First-principles data

* K₂H₂C(CO₃) in Cmcm: r²SCAN+rVV10 calculated E_gap 3.85 eV